Calculated properties

LaCdAsO [P4/nmm], temperature: 300, bands: hse06, carriers: holes, doping: 19 / AMSET without the carriers' screening of phonons (r2SCAN's bands fitted to HSE06's, with spin-orbit coupling) / p-type carrier mobility at room temperature computed with AMSET: 47 cm²/(V s) / AMSET hole mobility along the second-best axis at room temperature: 64 cm²/(V s) / fraction of hole scattering due to polar phonons in the pure crystal at room temperature: 98 % / polar optical phonon scattering rate of holes in the pure crystal at room temperature: 77.1 per ps / hole mobility at p = 10¹⁹ cm⁻³ and 300 K (AMSET): 34 cm²/(V s) / AMSET electrical conductivity at room temperature for a hole concentration of 10¹⁹ cm⁻³: 54 S/cm
alpha-Al2O3 [R-3c], temperature: 300 / HSE06 / lattice thermal conductivity along the c axis at room temperature (BTE, HSE06): 38.08 W/m-K [observed: thermal conductivity = 35 W/(m K) (α (sapphire), single crystal, along c)]
La3SbO3 [C2/m] / HSE06 / E_f: -2.97 eV per atom
HfZnAl2 [P4/mmm] / r2SCAN+rVV10 / mean atomic volume: 16.2 Å³ per atom
defect chalcopyrite HgIn2Te4 / r2SCAN / high-frequency dielectric constant ε∞: 9.45 / lowest zone-centre optical mode frequency: 38 cm-1 / highest phonon frequency at Γ with the non-analytical term correction: 179 cm-1 / largest principal static dielectric constant: 14.1 [observed: HgIn2Te4 (defect stannite, I-42m): electronic permittivity = 8.57 (single crystal, in the basal plane, 300 K, infrared reflectivity)]
Ti6Sn2O [I4/mmm] / r2SCAN / mean atomic volume: 16.0 Å³ per atom
K2Hf2S5 [C2/m] / r2SCAN+rVV10 / modulus of rigidity: 22 GPa / Young's modulus of elasticity: 56 GPa
Ag2S3 [Fdd2] / at 0 K, r2SCAN+rVV10 / maximum clamped Pockels coefficient r^S: 2.42 pm/V / maximum clamped electro-optic figure of merit n³r: 50.7 pm/V / constant-strain n³r normalised by the permittivity along the field for the most favourable direction: 5.56 pm/V
LaTi4Se8 [C2] / r2SCAN / maximum local magnetic moment: 0.69 μB / spontaneous magnetization: 0.00 T / energetic preference for ferromagnetism over the lowest-lying alternative ordering: -9 meV per magnetic atom
PdCd [P4/mmm] / r2SCAN / ρ(300 K) for 8 nm × 8 nm wire (r2SCAN, SOC-corrected where applicable): 13.4 micro-ohm cm / Drude momentum relaxation time of electrons at room temperature in r2SCAN, with any spin-orbit coupling correction included: 29.1 fs / ρph(77 K) from Ziman's formula (r2SCAN, with any SOC correction): 0.65 micro-ohm cm / unscreened free-carrier plasma energy (r2SCAN meta-GGA, any SOC correction included): 7.17 eV / temperature coefficient of the phonon-limited resistivity at room temperature (r2SCAN, with any spin-orbit correction): 0.347 % per K / electrical resistivity anisotropy ratio (max/min): 1.95
Cd2Ta2O7 [Fd-3m] / r2SCAN / E_f: -2.50 eV per atom
R-Nb2O5 [C2/m], (100) surface / r2SCAN / surface formation energy: 0.82 J m-2
BaCo3(P2O7)2 [P2_1/c] / r2SCAN+U / incompressibility: 92 GPa
Te4O9 [R-3] / r2SCAN+rVV10 / largest principal value of the lattice thermal conductivity tensor at room temperature from r²SCAN with van der Waals interactions: 3.4 W/m-K
Hf2NbTe2 [I4/mmm] / phonons alone in PBEsol, at 300 K / electron mean free path at room temperature: 7.2 nm
In2V2O7 [C2/m] / Meep, on r2SCAN with the gap of HSE06 / extinction ratio of the wire grid at 193 nm: 36.9 dB / TM transmittance of the wire-grid polarizer at 193 nm: 23 %